First-principles data

With r²SCAN+U+rVV10, we obtain for BaMnO2At (Cmcm) a formation energy from the elements of -2.23 eV per atom.